First-principles data

With r2SCAN, we obtain for GeO2 [Pna21] a k²_max (thickness-shear mode) of 7.6 %, a largest effective e_31 of a substrate-clamped film of 0.28 C m⁻² and a max. energy harvesting FoM of 1.8 GPa.
With r2SCAN and PBEsol+U, we obtain for the iron gallium selenide FeGa2Se4 [P-42m, #111] a k²_max (thickness-shear mode) of 0.1 %, a largest effective e_31 of a substrate-clamped film of 0.11 C m⁻² and a max. energy harvesting FoM of 0.1 GPa.
With r2SCAN, we obtain for B2BaO7Sc2 [R32, #155] a k²_max (thickness-shear mode) of 4.9 %, a largest effective e_31 of a substrate-clamped film of 0.46 C m⁻² and a max. energy harvesting FoM of 3.5 GPa.
Calculations on PRhS [Pca2_1, #29] with r2SCAN yield a k²_max (thickness-shear mode) of 0.2 %, a largest effective e_31 of a substrate-clamped film of 0.25 C m⁻² and a max. energy harvesting FoM of 0.37 GPa.
Calculations on the titanium vanadium oxide TiVO3 [R3c, #161] with r2SCAN+U and HSE06 yield a k²_max (thickness-shear mode) of 18.1 %, a largest effective e_31 of a substrate-clamped film of 1.84 C m⁻² and a max. energy harvesting FoM of 10.9 GPa.
Calculations on CrTaO4 [I41md] with r2SCAN+U and HSE06 yield a k²_max (thickness-shear mode) of 0.7 %, a largest effective e_31 of a substrate-clamped film of 0.46 C m⁻² and a max. energy harvesting FoM of 0.95 GPa.
With r2SCAN, we obtain for Ba3Pb2(BO3)3Cl [C2221] a k²_max (thickness-shear mode) of 0.5 %, a largest effective e_31 of a substrate-clamped film of 0.17 C m⁻² and a max. energy harvesting FoM of 0.25 GPa.
Calculations on ordered Mg0.2Zn0.8O [P3m1, #156] with r2SCAN yield a k²_max (thickness-shear mode) of 16.7 %, a largest effective e_31 of a substrate-clamped film of 1.34 C m⁻² and a max. energy harvesting FoM of 21.1 GPa.